First-principles data

Ba3Pd3Cu, slab cut parallel to the (001) plane, approximately 15 Å thick, indexed in the ordered unit cell, with Pt on the outermost Pd sites / DFT-PBEsol / E_vac − EF 2.49 eV
(100)-oriented RhCoP surface [P4/nmm], film 3.5 angstroms in thickness / DFT-PBEsol / E_vac − EF 4.83 eV
(110)-oriented CaYPt2 surface [Amm2], film 10.0 angstroms in thickness / N12 / E_vac − EF 2.95 eV
DyTiGe, slab cut parallel to the (001) plane, approx. thickness 8 Å, Sc instead of the outermost Dy / HSEsol (remark: doubtful) / E_vac − EF 3.02 eV
(100)-oriented Cu8Al3 surface [C2/m], film 4.0 angstroms in thickness / DFT (LDA) / E_vac − EF 4.74 eV
ZrV3C4 [R-3m], (11-20) surface, 6.0 Å film / HSE12s / E_vac − EF 3.82 eV
(101)-oriented HoCuAs2 surface [P4/nmm], film 3.6 angstroms in thickness / DFT-PBEsol / E_vac − EF 4.33 eV
(100)-oriented Ag2Zn2Sn surface [P4/mbm], film 11.7 angstroms in thickness / vdW-DF3-opt1 / E_vac − EF 4.54 eV
Mg4PdAu2, slab cut parallel to the (0001) plane, approximately 15 Å thick, indexed in the ordered unit cell, with Cd on the outermost Mg sites / DFT-r2SCAN / E_vac − EF 3.99 eV
(001)-oriented Nb2Al3 surface [C2/m], film 14.3 angstroms in thickness / DFT-PBEsol / E_vac − EF 3.48 eV
(10-10)-oriented Y3NiIn5 surface [P-62m], film 6.4 angstroms in thickness / DFT-PBEsol / E_vac − EF 3.74 eV
(001)-oriented Ti6Ru5Ir surface [Immm], film 12.9 angstroms in thickness / MS-PBEl / E_vac − EF 4.44 eV
Ru3Ga2Al, slab cut parallel to the (010) plane, around 13 Å thick, {110} surface in the parent cubic setting, substitutional In on the outermost Ga sites / vdW-DF3-opt1 / E_vac − EF 4.58 eV
(010)-oriented Fe3B surface [Pnma], film 6.5 angstroms in thickness / HSE12s (remark: doubtful) / E_vac − EF 3.57 eV
V3C [Pnma], (010) surface, 13.1 Å film / DFT-HSE06 / E_vac − EF 3.96 eV
(101)-oriented K2RuCl4Br2 surface [I4/mmm], film 11.4 angstroms in thickness / TM / E_vac − EF 5.62 eV
BaSrCu2Si2, (11-20) film, about 8 Å thick, with La for the outermost Ba / AM05 / E_vac − EF 3.08 eV
(110)-oriented TiTa2 surface [I4/mmm], film 11.6 angstroms in thickness / PBEsol+SOC / E_vac − EF 4.77 eV
(100)-oriented Fe7Co surface [I4/mmm], film 4.0 angstroms in thickness / DFT-HSE06 (remark: doubtful: the run may have ended in a false, metastable or unconverged electronic or spin state) / E_vac − EF 4.75 eV
MgZnBi [C2/m], freestanding sheet, 2-layer slab / vdW-DF3-opt2 / E_vac − EF 4.24 eV
(100)-oriented Sc4Bi2O surface [I4/mmm], film 8.6 angstroms in thickness / HISS / E_vac − EF 3.50 eV
(11-20)-oriented Zr2O surface [P-3m1], film 8.2 angstroms in thickness / r2SCAN+rVV10 / E_vac − EF 3.07 eV
(010)-oriented BaSi surface [Pnma], film 10.2 angstroms in thickness / DFT-r2SCAN / E_vac − EF 2.54 eV
(001)-oriented NbNiAs surface [Pnma], film 10.8 angstroms in thickness / DFT-PBEsol / E_vac − EF 4.07 eV
La3In2, slab cut parallel to the (010) plane, approx. thickness 7 Å, Ga instead of the outermost In / DFT-HSE06 (remark: doubtful: this k-mesh is coarse for a metal) / E_vac − EF 3.78 eV
(10-10)-oriented Ir2B3 surface [P6_3/mmc], film 10.7 angstroms in thickness / DFT (LDA) / E_vac − EF 5.48 eV
Sn2Te2Se [R-3m], sheet, 1 layer / optB86b-vdW / E_vac − EF 4.94 eV
(001)-oriented Ni5GeAs2 surface [Immm], film 11.2 angstroms in thickness / DFT (LDA) / E_vac − EF 5.00 eV
(100)-oriented SrGaBi surface [Pnma], film 12.5 angstroms in thickness / DFT-HSE06 / E_vac − EF 3.94 eV
Co3Si [Cmcm], (010) surface, 11.0 Å film / BEEF-vdW / E_vac − EF 4.98 eV
(001)-oriented Bi5Se8 surface [F-43m], film 11.9 angstroms in thickness / DFT-r2SCAN / E_vac − EF 5.38 eV
(110)-oriented W2Pt3Pd surface [Pmm2], film 9.0 angstroms in thickness / DFT (LDA) / E_vac − EF 5.58 eV